{"compound": "TS-1 of the aqueous Si–N bond cleavage of SiH(OH)2–NHSiH3 (cluster representing Si3N4) by HF2⁻ with NH4⁺", "system": "3 further explicit waters, etchant at 1 mol/L, its parts already together, associative path; at this point: Si-F forms", "method": "B3LYP-D4/C-PCM", "Si-N distance (bond to the leaving group) [Å]": 1.718, "magnitude of the imaginary frequency [cm-1]": 77, "Si-F distance (forming bond) [Å]": 2.214, "angle between the forming bond and the bond to the leaving group [degrees]": 81}
{"compound": "first intermediate along the pathway for aqueous Si–N cleavage by HF in SiBN modeled as the SiF3-NHBH2 cluster", "system": "3 further explicit waters, etchant at 1 mol/L, associative path; at this point: adduct", "method": "B3LYP-D4/C-PCM", "Si-N distance (bond to the leaving group) [Å]": 1.743}
{"compound": "first intermediate (IM1) in the aqueous reaction of the H2PO4⁻ ion with Si(NH2)2(OH)-N(SiH3)2 (silicon nitride cluster model, Si-N cleavage)", "system": "3 further explicit waters, etchant at 1 mol/L, associative path; at this point: adduct", "method": "B3LYP-D4/C-PCM", "Si-N distance (bond to the leaving group) [Å]": 1.752}
{"compound": "fourth first-order saddle point for rupture of the Si-N bond of the SiF3-NHCH3 cluster (a model of SiCN) by OH⁻ in aqueous solution", "system": "3 further explicit waters, etchant at 1 mol/L, associative path; at this point: Si-N breaks", "method": "B3LYP-D4/C-PCM", "Si-N distance (bond to the leaving group) [Å]": 3.167, "magnitude of the imaginary frequency [cm-1]": 46}
{"compound": "first intermediate of Si–N bond scission in SiF3-NHBH2 (SiBN cluster model) by aqueous HF2⁻", "system": "3 further explicit waters, etchant at 1 mol/L, associative path; at this point: adduct", "method": "B3LYP-D4/C-PCM", "Si-N distance (bond to the leaving group) [Å]": 1.744}
{"compound": "the intermediate in the aqueous cleavage of the Si-N bond of Si(NHSiH3)2F-NHSiH3 (a cluster model of silicon nitride) by acetic acid", "system": "3 further explicit waters, etchant at 1 mol/L, associative path; at this point: adduct", "method": "B3LYP-D4/C-PCM", "Si-N distance (bond to the leaving group) [Å]": 1.857, "Si-O distance (new bond) [Å]": 1.872, "angle between the new bond and the bond to the leaving group [degrees]": 90}